First-principles data

crystal	space group	case	theory	remark	result
monoclinic Ga$_2$O$_3$	-	zirconium–vacancy defect pair (ZrGa–VGa), in the lowest-energy configuration along its migration path	r²SCAN	depends on the cell's size; a rival form or path lies close; not checked against measurements	relaxation volume in charge state -2 with the Fermi level at the valence band maximum 9.6 Å^3; defect relaxation volume in charge state -2 at E$_F$ = E$_{CBM}$ -4.9 Å^3
gas-phase dissociative electron attachment e⁻ + AlH2(nBu) → AlH2⁻ + nBu	-	-	r²SCAN-D4//ωB97X-D3(BJ)	not checked against measurements	thermochemical reaction threshold ΔE(0 K) 2.10 eV
aqueous cleavage of the Si-N bond of Si(NH2)2-NH in the ring Si(NH2)2NH(SiH2NH)2 (a cluster model of silicon nitride) by water	-	extra explicit H2O: 3, medium: pure water, mechanism: associative	LC-ωPBE-D3(BJ)/SMD//B3LYP-D4	this method missed its lab check; the change with temperature is unreliable; ωB97M-V's Si-N barriers are far below those from measured etch rates	log10 k (Eyring, per bond, k in s⁻¹, 80 °C, pure water) 0.3; log10 k (Eyring, per bond, k in s⁻¹, 160 °C, pure water) 1.0
MoOF(a) → MoO(a) + F(a) on the Mo(110) facet	-	-	harmonic transition-state theory on RPBE//rev-vdW-DF2	-	log10(k$_1$/s⁻¹), forward step, T = 200 °C 2.8; log10(k$_1$/s⁻¹), forward step, T = 300 °C 4.5; log10(k$_1$/s⁻¹), forward step, T = 400 °C 5.7; log10 of the reverse rate constant in s⁻¹ at 300 °C, per site at unit coverages 11.0
slab model of the orthorhombic Pca21 HfO$_2$ (001) surface (free-standing, 6 cation layers)	-	polar direction c, O → 2 F exchanges at a density of 2 per 26 Å² per surface, face signs follow the as-cut polarization	PBEsol on r²SCAN+rVV10 geometries	not checked against measurements; the film left that phase as it relaxed, and what it became depends on the search	slab excess energy over the bulk crystal and isolated HF and H$_2$O at 0 K, divided by the combined area of both faces -1.383 J/m2; energy above the monoclinic bulk (space group P21/c), with HF and H$_2$O referenced to the free molecules at 0 K -317.0 meV per cation; vacuum-level shift on going from the negatively to the positively polarised face 0.00 eV
amorphous-phase InGaZnO$_4$	-	Zn atom (with a share of the trapped electrons; neighbours O at 2.05, 2.16, 2.17 and 2.24 Å; nearest metal Ga at 2.58 Å; 1.93 Å from the defect) at an O vacancy (charge 0; the missing O was bonded to 2 Ga and 1 Zn; nearest metals Ga at 1.3 Å, Zn at 1.9 Å, Ga at 2.5 Å, Ga at 3.1 Å and Zn at 3.4 Å)	HSE06 ΔSCF on r²SCAN geometries	not checked against measurements; a learned potential made the glass	Zn 2p core-level shift (CLS) from the mean Zn binding energy in the pristine film -0.54 eV
a-In-Zn-O (cation ratio In:Zn = 1:1)	-	In atom (bonded to 6 O; 2.69 Å from the defect) at interstitial H (charge +1; as a hydroxyl; nearest metals In at 2.5 Å, In at 2.7 Å, In at 2.7 Å, Zn at 2.8 Å and Zn at 2.9 Å)	LAK on r²SCAN geometries	such values missed their lab check, which had only other elements; a learned potential made the glass; includes a lasting rearrangement of the glass; the sign means little, as η is near 1	¹¹⁵In NQCC (C_Q) 152 MHz
monoclinic polymorph of ZrO$_2$ (space group P21/c)	-	epitaxial constraint: polar phase (001), biaxial strain -2%, orientation chosen by lowest energy for this phase	HSE06 on r²SCAN+rVV10 geometries	not checked against measurements	calculated bandgap 5.3 eV
free pair of neutral tellurium and iridium atoms	-	zero of energy at infinitely separated atoms, lowest electronic state obtained	scalar-relativistic Hartree-Fock	not checked against measurements	potential energy of interaction with the atoms 0.9 Å apart 512.2 eV; potential energy of interaction with the atoms 1 Å apart 326.5 eV; potential energy of interaction with the atoms 1.1 Å apart 211.2 eV
aqueous conversion of [In(CHN4)(H2O)5]²⁺ (octahedral, singlet, ligand bound by 1 ring N) to [In(CHN4)(H2O)6]²⁺ (pentagonal bipyramidal, singlet, ligand bound by 1 ring N)	-	balanced by liquid water; ligand, in any protonation state: tetrazolate	ωB97M-V/SMD//B3LYP-D4 with no outer waters	not checked against measurements	standard Gibbs energy change at 25 °C 10.2 kJ/mol
first-order saddle point for formation of SiCl$_3$ and HCl from SiCl$_4$ and atomic H via gas-phase abstraction	-	on the S = 1/2 spin surface	ωB97X-D3(BJ)	-	breaking Si–Cl bond length 2.29 Å; bond order (Mayer) of the Si–Cl bond undergoing cleavage 0.79; d(H–Cl) of the forming bond 1.49 Å; Mayer bond order between the bond-forming H and Cl atoms 0.53
a regular Si-Si bond near the interface of nitrided SiO2 on Si(001)	-	1.2 Å into the Si from interface 1	r²SCAN	one site in one model; shallow levels aren't counted	charge state stable for all Fermi levels in the Si band gap 0.00 e
amorphous InGaZnO_x (In/Ga/Zn molar ratio 3/2/1)	-	In atom (bonded to 6 O; 3.74 Å from the defect) at an O vacancy (charge +2; the missing O was bonded to 2 In and 2 Ga; nearest metals In at 2.2 Å, Ga at 2.2 Å, Ga at 2.3 Å, In at 2.4 Å and In at 3.0 Å)	HSE06 on r²SCAN geometries	such values missed their lab check, which had only other elements; a learned potential made the glass; includes a lasting rearrangement of the glass	¹¹⁵In NQCC (C_Q) 316 MHz
Al$_3$Sc	Pm$\bar{3}$m	freestanding (110) thin film (t = 0.72 nm), 5 atomic layers, Al-terminated on both sides, ordered O adlayer of 4.2 atoms/nm² on the top surface, T = 300 K, transport along [001]	PBEsol on rescaled r²SCAN geometries	not checked against measurements	ballistic conductance per unit width at E − E$_F$ = -0.2 eV 4.10 G₀/nm; ballistic conductance per unit width at E − E$_F$ = -0.1 eV 3.30 G₀/nm; ballistic conductance per unit width at E − E$_F$ = +0.1 eV 4.01 G₀/nm; ballistic conductance per unit width at E − E$_F$ = +0.2 eV 4.31 G₀/nm
gaseous NClBr	-	name: bromochloronitrogen	ωB97M-V//ωB97X-D3(BJ)	-	energy change of the cation on relaxation from the neutral geometry -0.22 eV; energy of the optimised anion (weakly bound fragments) relative to the anion at the neutral geometry -0.52 eV
interstitial oxygen in amorphous indium gallium oxide (In:Ga = 3:1)	-	where the defect of charge 0 is a peroxide species, each O coordinated to Ga and In, the first at 1.96 and 2.20 Å, the second at 1.88 and 2.56 Å, respectively	HISS	a learned potential made the glass; not checked against measurements, and a related check on crystals missed; one site in one model	(0/2-) defect level below the bottom of the conduction band 1.17 eV; (0/2-) defect level above the top of the valence band 2.08 eV
clean (100)-oriented TiN surface	-	C atom (bonded to 2 H, C and Ru; one of 2 alike) of intact adsorbed tricarbonyl(2,3-dimethylbutadiene)ruthenium, 0.86 nm⁻² coverage	r²SCAN ΔSCF on r²SCAN+rVV10 geometries	its lab check passed, but had no case like this; the hole is probably overscreened in this small cell; a charge-transfer final state, so the main line may lie higher	C 1s core-electron binding energy (CEBE) from E$_F$ on a scale anchored to one measured line 284.40 eV
clean copper (111) surface	-	reaction [C8H20NSi]* + HfCp(NMe2)3 → NMe2* + [C8H20NSi]Hf(C5H5)(NMe2)2* (HfCp(NMe2)3 = (cyclopentadienyl)tris(dimethylamido)hafnium) at a full inhibitor layer of butyl(dimethylamino)dimethylsilane (bound by SiMe2(nBu)(NMe2) → SiC8H20N* + ½ H2; 1.3 per nm²), less one molecule per cell,, 1.48 nm² surface unit cell, gas-phase pressure of 10 Pa	transition-state theory on r²SCAN+rVV10	not checked against measurements; from a constrained structure, not a true saddle; the final products' energy is unknown; with estimated vibrations	log10 of the net rate per site in s⁻¹ at 150 °C, ignoring competing reactions -20.3; log10 of the net rate per site in s⁻¹ at 250 °C, ignoring competing reactions -16.9; log10 of the net rate per site in s⁻¹ at 350 °C, ignoring competing reactions -14.5
one Sn atom on free-standing graphene with a single C vacancy whose 3 rim atoms are replaced by N	-	-	RPBE on r²SCAN+rVV10 geometries	the same calculation in r2SCAN+rVV10 missed its lab check	binding energy at the most stable site, relative to the free atom (positive = bound) 3.59 eV; E$_{TS}$ (through-sheet penetration, free atom = 0) 1.78 eV; energy at the most stable site relative to an adatom on the pristine sheet -3.62 eV; relative energy of the pass-through transition state (zero: adatom on pristine sheet) 1.75 eV
a-WO$_3$ with 4.1 OH/nm² (W native oxide model)	-	reaction RuO4 → RuO4 (which only trades O with the surface, and is left with no bond to it), 1.46 nm² surface unit cell, gas-phase pressure of 10 Pa	transition-state theory on r²SCAN+rVV10	this method missed its lab check on sticking probabilities; one patch of a glass that a learned potential made; the saddle covers only part of the step; the saddle may be that of another motion	Arrhenius activation energy at 250 °C, relative to the adsorbed state 1.16 eV; log10 of the prefactor of the reaction from the adsorbed state in s⁻¹ at 250 °C 11.6; log10(k/s⁻¹) from the adsorbed state at 250 °C 0.4; log10 of the forward turnover frequency in s⁻¹ at 250 °C, neglecting the reverse reaction -5.5
α-cristobalite SiO2(101) with 4.9 single silanols per nm²	-	N atom (in a molecule with no bond to the surface; bonded to 3 C; accepting an H bond from O) of intact adsorbed NEt3, coverage 0.61 per nm²	HSE06 ΔSCF on r²SCAN+rVV10 geometries	not checked against measurements	core-level N 1s binding-energy shift (relative to N bonded to 3 C in gaseous NEt3) 1.00 eV
gas-phase reaction AlCl2 → AlCl + Cl	-	-	ωB97M(2)//PBE0-D3(BJ)	not checked against measurements	bond dissociation enthalpy (BDE) at 298 K 283.4 kJ/mol
Cl-terminated Si(001)-(2×1) except at the reaction site	-	reaction Si4H10(g) → Si2H5* + Si2H5* (dissociative adsorption) at the two atoms of one dimer (bare Si and bare Si), 2.36 nm² simulation cell	transition-state theory on r²SCAN+rVV10	this method missed its lab check on barriers; a lower path may exist	log10 k (s⁻¹) for barrier crossing from the adsorbed state, 800 °C 9.5; log10 k (s⁻¹) for barrier crossing from the adsorbed state, 1000 °C 10.0
the gas-phase dissociative electron attachment e⁻ + Co(NO) → Co⁻ + NO	-	-	PBE0-D3(BJ)//ωB97X-D3(BJ)	not checked against measurements; the double hybrid and the other functionals disagree; a ground state's spin is unsure; lacks the spin-orbit correction	thermochemical reaction threshold ΔE(0 K) 0.44 eV
hydroxyl-terminated α-Al$_2$O$_3$(0001) at a bridging OH coverage of 15.3 nm⁻²	-	surface O atom (bonded to H and 2 Al, and to Al of the adsorbate; donating 2 H bonds to O; 0.2 Å above the adsorbate-free surface's top heavy atom) beside the adsorbed product of the step O-H* + AlMe3 → O-AlMe2* + CH4, 0.73 nm⁻² coverage	HSE06 ΔSCF on r²SCAN+rVV10 geometries	its lab check passed, but had no case like this; the product may have lower forms	oxygen 1s ionisation energy referred to the adsorbate-free surface's vacuum level after calibration against a single measured line 536.02 eV; XPS chemical shift of O 1s from the substrate component 1.87 eV
sinoite (Si$_2$N$_2$O)	-	tin substituting for silicon (SnSi), minimum-energy configuration at every charge state	HSE06	a doubtful state; not checked against measurements	(0/-2) charge transition level above the VBM at -1.5% hydrostatic volume change 4.810 eV; (0/-2) charge transition level above the VBM at +1.5% hydrostatic volume change 4.730 eV; ε(0/-2) − E$_{VBM}$ at -2% biaxial (001) strain 4.895 eV; ε(0/-2) − E$_{VBM}$ at +2% biaxial (001) strain 4.748 eV; thermodynamic transition level ε(0/-2) relative to the valence band maximum, uniaxial stress along [100] giving -1% strain 4.776 eV; thermodynamic transition level ε(0/-2) relative to the valence band maximum, uniaxial stress along [100] giving +1% strain 4.744 eV
V_O near the interface of m-HfO$_2$ (001) over amorphous SiO$_2$	-	2-coordinated site (all Si) in amorphous SiO$_2$, 4.8 Å away from interface 1	TASK	one site in one model; shallow levels aren't counted	most stable charge state for E$_F$ at the valence band maximum of monoclinic HfO$_2$ 2 e; lowest-energy charge state with E$_F$ at the CBM of monoclinic HfO$_2$ 0.00 e
Ir	Fm-3m	under a constant hydrostatic tension of 2 GPa, in tension along [100], other stresses relaxed, stress and strain counted from the hydrostatic state	r²SCAN	past the first instability in r2SCAN	length of the most stretched Ir–Ir bond at 12.5% tensile strain 2.863 Å; length of the most stretched Ir–Ir bond at 15% tensile strain 2.893 Å; length of the most stretched Ir–Ir bond at 17.5% tensile strain 2.924 Å; length of the most stretched Ir–Ir bond at 20% tensile strain 2.956 Å; length of the most stretched Ir–Ir bond at 22.5% tensile strain 2.988 Å; length of the most stretched Ir–Ir bond at 25% tensile strain 3.022 Å
HfS$_2$/CuInP$_2$S$_6$ heterostructure (monolayer on polar monolayer)	-	√3×√3/1×1 supercell, twist angle 30°, polar layer strained to match, its polarization pointing away from HfS$_2$, which is on its Cu-free side	optB86b-vdW	not checked against measurements	E$_{VBM}$(HfS$_2$) − E$_{VBM}$(polar layer) 0.059 eV; valence-band maximum (VBM) energy of HfS$_2$ aligned to the vacuum beneath the polar layer -6.026 eV; conduction band offset of HfS$_2$ relative to the polar layer -0.174 eV; HfS$_2$ conduction band edge position versus the vacuum level outside the polar layer's bottom surface -4.853 eV
a-In-Ga-O (cation ratio In:Ga = 1:5)	-	Ga atom (neighbours O at 1.87, 1.88 and 1.88 Å; nearest metal Ga at 3.12 Å; 1.55 Å from the defect) with the most spin in its sphere at an O vacancy (charge +1; the missing O was bonded to 3 Ga; nearest metals Ga at 1.5 Å, Ga at 2.4 Å, Ga at 2.7 Å, Ga at 2.8 Å and Ga at 3.1 Å)	HSE06 on r²SCAN geometries	a learned potential made the glass; it may ionize in a larger cell; this form is never the stable one in HSE06	local s spin magnetization inside the PAW sphere 0.185 electrons; on-site p spin magnetisation within the PAW radius 0.104 electrons; net spin of d character in the atom's projector augmented-wave sphere 0.003 electrons
O-precovered Ru(0001) (0.25 ML, hcp sites, 2×2)	-	Cl atom (in Cl2Si; bonded to Si) of reacted SiCl4 (split into Cl2Si (on O and Ru) and 2 × Cl (on Ru)), 0.99 nm⁻² coverage	r²SCAN ΔSCF on r²SCAN+rVV10 geometries	not checked against measurements; other products may be lower	Cl 2p3/2 core-electron binding energy shift (ΔCEBE) relative to Cl bound to Si in an isolated SiCl$_4$ molecule once the adsorbate-free substrate's work function is added -2.58 eV; Cl 2p3/2 CLS in the initial-state approximation, relative to Cl bonded to Si in gas-phase SiCl$_4$, after addition of the adsorbate-free slab's work function -0.43 eV; core-hole screening part of the Cl 2p3/2 CLS relative to Cl bonded to Si in an isolated SiCl$_4$ molecule, with the pre-adsorption surface work function added to the binding energy -2.15 eV
cubic diamond (C)	-	substitutional zirconium atom (ZrC), electrically neutral	r²SCAN	-	on-site spring constant k$_{min}$ of zirconium in the most compliant direction 23.3 eV/Å²; on-site force constant of Zr along the intermediate principal axis 63.9 eV/Å²; on-site spring constant k$_{max}$ of zirconium in the direction of greatest stiffness 63.9 eV/Å²